Computed values

Calculations on the etch step *Zn + *OH + HF(g) + NH3(g) → *Zn-F + H2O(g) + NH3(g) (HF turning OH into H2O, with NH3 as the proton's relay) on hexagonal wurtzite ZnO(0001) hydroxylated to 5.6 bridging OH per nm² (1.08 nm² surface cell) with r2SCAN+rVV10 (remark: not checked against measurements; the polar slab has an unscreened field) yield a co-adsorption energy of both molecules before reaction (negative if bound) of -1.31 eV, a reaction energy (from the separated reactants to the separated products) of -0.17 eV, a reaction energy (from the separated reactants to the separated products, at the best site found) of -0.50 eV and a reaction energy (from the separated reactants to the adsorbed products, before desorption) of -2.21 eV.

With rev-vdW-DF2, we obtain for the reaction Ru(CH2CHCHCH2)(PhEt)* → Ru(PhEt)* + CH2CHCHCH2* on Ru(0001) precovered with 1.3 PhEt per nm² (1.59 nm² cell, PhEt: ethylbenzene) (remark: this method missed its lab check on clean surfaces' barriers; the barrier may be far too high, as the path may not begin at the reactant's lowest pose; DFT didn't follow the whole path) an energy of the transition state relative to the gas-phase reactant of -2.10 eV and an energy of the transition state less that on the clean surface, both relative to the gas of 0.77 eV.